Calculated properties

NH2/NH-terminated amorphous Si3N4 (4.3 NH2/nm², 4.3 NH/nm²), bis(cyclopentadienyl)dimethylhafnium adsorbed on a full inhibitor layer of acetylacetone (enol) (bound by Hacac + NH2* → C5H7O2* + NH3; 3.4 per nm²), less one molecule per cell,, surface cell area 1.16 nm², p = 10 Pa; transition-state theory on HSE06-D3(BJ)//r2SCAN+rVV10 (remark: not checked against measurements; one patch of a glass that a learned potential made; the slab has a lower form; with estimated vibrations); log10 of the equilibrium fractional coverage by the intact molecule, ignoring reactions (250 °C): -7.1
clean TiC(100), HfCl4 adsorbed on a full inhibitor layer of butanethiol (bound by BuSH → C4H9S* + H*; 2.5 per nm²), less one molecule per cell,, surface cell area 1.21 nm²; rev-vdW-DF2//r2SCAN+rVV10 (remark: not checked against measurements); molecular adsorption energy (negative if bound): -2.68 eV
vanadium-substituted Mo site in free-standing monolayer 2H-MoTe2; r2SCAN+rVV10; most stable charge with Fermi level in mid gap: -1 e
homolytic Ni–allyl bond cleavage in gas-phase Ni(allyl); ωB97M-V//ωB97X-D3(BJ) (remark: not checked against measurements); bond dissociation energy at 0 K: 2.01 eV
bare copper(111), tricarbonyl(trimethylenemethane)ruthenium adsorbed on a full inhibitor layer of methanethiol (bound by MeSH → CH3S* + ½ H2; 6.1 per nm²), surface cell area 1.48 nm², p = 10 Pa; transition-state theory on optB88-vdW//r2SCAN+rVV10 (remark: not checked against measurements; with estimated vibrations); log10 of the equilibrium fractional coverage by the intact molecule, ignoring reactions (250 °C): -8.0
the reaction NH3* → NH2* + H* on Mo(110) precovered with 2.9 (CH3)3CN per nm², 1.75 nm² cell; RPBE//rev-vdW-DF2 (remark: the clean surface's cell may differ in width); energy of the transition state less that on the clean surface, both relative to the gas: 0.39 eV
a single Ru adatom at an A step (with a square microfacet), with Cu in every third site of its edge, of Ru(0001); transition-state theory on PBEsol (remark: the same calculation in r2SCAN+rVV10 missed its lab check on barriers; the added element's arrangement is assumed); rate per path of hopping along the step's foot (25 °C): 1.1e-16 s⁻¹; rate per path of hopping along the step's foot (100 °C): 6.8e-11 s⁻¹; rate per path of hopping along the step's foot (250 °C): 0.00026 s⁻¹; rate per path of hopping along the step's foot (400 °C): 1.2 s⁻¹
clean (110) surface of tungsten, surface W atom (bonded to 10 W, and to S of the adsorbate; 0.1 Å above the adsorbate-free surface's top heavy atom; one of 2 alike) beside intact adsorbed EtSH, adsorption density 0.88 nm⁻²; r2SCAN+rVV10 (remark: at best metastable, as a reacted form is lower); shortest bond length W-W: 2.70 Å; longest bond length W-W: 3.19 Å; bond length W-S (to the adsorbate): 2.43 Å
amorphous Ta2O5 with 4.7 OH per nm², reaction O-H* + MoF6 → O-MoF5* + HF, 1.27 nm² cell, gas at 10 Pa; transition-state theory on rev-vdW-DF2//r2SCAN+rVV10 (remark: this method missed its lab check on sticking probabilities; a lower path may exist; a proton moves first, over the path's highest saddle; includes a surface proton's move; one patch of a glass that a learned potential made; other bonds change too; the slab has a lower form); Arrhenius activation energy of the reaction from the adsorbed state (250 °C): 0.04 eV; log10 of the rate constant of the reaction from the adsorbed state in s⁻¹ (250 °C): 12.7
the reaction Mo(N(CH3)2)2(NH)* → Mo(N(CH3)2)2N* + H* on Mo/N-terminated β-Mo2N(001); harmonic transition-state theory on RPBE//rev-vdW-DF2; log10 of the forward rate constant in s⁻¹ (200 °C): 9.0; log10 of the forward rate constant in s⁻¹ (300 °C): 9.8; log10 of the forward rate constant in s⁻¹ (400 °C): 10.4; log10 of the backward rate constant in s⁻¹ (300 °C, per site at unit coverages): 3.3
α-cristobalite SiO2(101) slab bearing 4.9 single silanols (≡Si-OH) per square nanometer of surface, band of the bend of OH bonded to Hf and Zr (mixed with the Hf-O stretch of OH bonded to Hf and Zr; the lower in wavenumber of 2 such; one mode per cell) at the reacting site after the step Hf-O-H* + ZrCl4 → Hf-O-ZrCl3* + HCl (earlier: HfCl4 binds at O-H and loses Cl as HCl, then H2O replaces the grafted group's Cl with OH, releasing HCl (three times)), 1.6 nm² surface cell; r2SCAN+rVV10 (remark: the product may have lower forms); share of the named motion in the band: 65 %
ruthenium monoaluminide (RuAl) (space group Pm-3m, no. 221), vacancy-assisted Co migration, substituting for Al, as a complex with a vacant Al site; r²SCAN (remark: not checked against measurements; an upper bound; activation energies built on it missed their lab check); migration barrier (in all three dimensions): 3.66 eV; top of the highest hop in which the guest moves (above the lowest guest-vacancy pair): 1.55 eV
tetragonal (P42/nmc) HfO2 with Y on 3.12% of the cation sites and Ta on 3.12% of the cation sites, stress-free, one quasi-random Hf30YTaO64 cell; LDA (remark: not checked against measurements; the cell is held, and may deform if free); mean optical permittivity: 5.23
(0001) face of wurtzite-structure ZnO after hydroxylation, carrying 5.6 OH bridges per nm², Cl atom (bonded to Zn of the surface) of reacted SiMe3Cl (split into C3H9Si (on O) and Cl (on Zn)), adsorption density 0.92 nm⁻²; r2SCAN on r2SCAN+rVV10 geometries (remark: the slab has an unscreened polarization field; other products may be lower); Bader charge of Cl (ground state): -0.69 e; Bader charge of Cl (with the core hole, counting its charge): 0.01 e; adsorbate's gain of Bader electrons with the core hole (which overstates the charge transfer): 0.26
silver at the coherent interface between copper (111) and bilayer hexagonal BN, 0.66 nm² of interface per solute atom, surface cell ratio 1:1, relative rotation 0°, residual BN strain 0.7% / 0.7%; rev-vdW-DF2 (remark: the same calculation in r2SCAN missed its lab check; an idealized interface, with no sites tried inside the BN); Rice-Wang change in the work of separation per solute atom (negative if embrittling) (solute on the Cu fracture surface): -0.05 eV
extra In atom in low-density amorphous SiO2, q = 0, average of the lowest-energy sites of the cells; r²SCAN (remark: the glass is a bond-switching model); Bader charge of In: 0.15 e; net spin moment: 1 μB
breaking of the silicon-silicon bond in Si(OH)3-SiH3 (a molecular model of silicon) by the OH⁻ ion in water, 4 additional explicit water molecules, 1 M etchant, associative mechanism; ωB97M-V/C-PCM//B3LYP-D4 (remark: this method missed its lab check); Gibbs energy barrier at 25 °C (largest rise from the reactants or any minimum reached first): 53.1 kJ/mol; log10 of the Eyring rate per bond in s⁻¹ (25 °C, 1 mol/L of etchant): 3.5
(001)-oriented SrRuO3/P4mm-PbTiO3/SrRuO3 heterostructure with SrO-terminated electrodes under short-circuit boundary conditions, abrupt interfaces, cubic-phase perovskite SrRuO3 strained to match a single-domain, TiO2-terminated film of 21 cation planes; TASK on r2SCAN+rVV10 geometries (remark: not checked against measurements; sensitive to spin; carriers spilled into the film in r2SCAN+rVV10, so barriers and fields reflect a pinned band edge, not the interface); out-of-plane electric field in the film (negative if it opposes the polarization): -4.9 MV/cm
Pt(MeCp)Me3 adsorbed on bare bixbyite Y2O3(111), molecularly adsorbed at 0.52 per nm²; r2SCAN+rVV10 (remark: partly dissociated, with a bond stretched by over 18%); deformation energy of the surface: 0.81 eV; deformation energy of the adsorbate: 3.31 eV; interaction energy of the deformed adsorbate and surface: -5.60 eV; nonlocal dispersion term of the adsorption energy: -0.69 eV
sinoite (disilicon dinitride oxide), P(Si); HSE; distance from the P atom to its nearest neighbour, O (charge -1): 1.60 Å; displacement of the P atom from the lattice site (charge -1): 1.20 Å
the gas-phase dissociative electron attachment e⁻ + (SiMeCl2)2 → CH3SiClSiCl2CH3⁻ + Cl, parent molecule: 1,1,2,2-tetrachloro-1,2-dimethyldisilane; r2SCAN-D4//ωB97X-D3(BJ) (remark: not checked against measurements); thermochemical threshold energy at 0 K: 2.49 eV
amorphous Al2O3 with 7.2 OH per nm², reaction O-H* + GaMe3 → O-GaMe2* + CH4 (GaMe3 = trimethylgallium) at a full inhibitor layer of (dimethylamino)trimethylsilane (bound by SiMe3(NMe2) + H* → SiC3H9* + C2H7N; 2.7 per nm²), less one molecule per cell,, 1.11 nm² cell, gas at 10 Pa; transition-state theory on rev-vdW-DF2//r2SCAN+rVV10 (remark: not checked against measurements; one patch of a glass that a learned potential made; the slab has a lower form; with estimated vibrations); Arrhenius activation energy of the reaction from the adsorbed state (250 °C): 0.37 eV; log10 of the rate constant of the reaction from the adsorbed state in s⁻¹ (250 °C): 9.6; log10 of the reverse rate constant in s⁻¹ (250 °C): -5.8; Arrhenius activation energy of desorption of the gaseous product (250 °C): 0.14 eV; log10 of the rate constant of desorption of the gaseous product in s⁻¹ (250 °C): 11.1; log10 of the reaction probability per collision (250 °C): -0.4
the first intermediate in the aqueous cleavage of the P-O bond of PO(OH)2-OSi(OH)3 (a cluster model of phosphosilicate glass) by water, 3 further explicit waters, in pure water, associative path; at this point: adduct; B3LYP-D4/C-PCM; P-O distance (bond to the leaving group): 1.809 Å
bilayer 3R-MoSe2 with stacking sequence AbA-BcB from bottom to top, registry given bottom first, anions in caps; optB86b-vdW (remark: not checked against measurements); electrostatic potential step (vacuum above minus below): -52.2 mV; interlayer shear mode of rigid layers: 17.5 cm-1; interlayer breathing mode of rigid layers: 29.1 cm-1; splitting of the top two valence bands at K: 57 meV; mean electrostatic potential at the upper layer's atoms minus the lower's: -49.6 mV